With r²SCAN+rVV10, we obtain for Ba on Mo's site in 2H-MoSe2 [P63/mmc] (remark: this charge state isn't settled) a distance from the Ba atom to its nearest neighbour, Se (charge 0) of 2.82 Å, a displacement of the Ba atom from the lattice site (charge 0) of 0.53 Å, a distance from the Ba atom to its nearest neighbour, Se (charge -1) of 2.85 Å, a displacement of the Ba atom from the lattice site (charge -1) of 0.36 Å, a distance from the Ba atom to its nearest neighbour, Se (charge -2) of 2.89 Å and a displacement of the Ba atom from the lattice site (charge -2) of 0.01 Å.